DFT results

DFT (LDA) run on WMoTe4 (P21/m), Sb substituting for Te (site 4 of 4), 6.25% Sb finished: density of electronic states g(E) within roughly 0.4 eV on either side of the Fermi level = 0.315 states/eV per atom
PBE+D4 run on Heusler LaCu2In(110) surface, t_film = 7.2 Å (remark: doubtful: it includes the strain energy of another functional's geometry) finished: surface energy σ = 1.3 J/m^2
LAK run on cubic barium aluminum tantalate (Fm-3m), Va(Ta)^{×}, 40-site supercell, all Δμ = 0 relative to the elemental phases (remark: doubtful: it includes the strain energy of another functional's geometry) finished: defect formation energy = 17.9 eV
SevenNet-l3i5+D3(BJ) (machine-learned potential) run on monoclinic ordered SiSe1.5S0.5 (C2) finished: K_0 = 26 GPa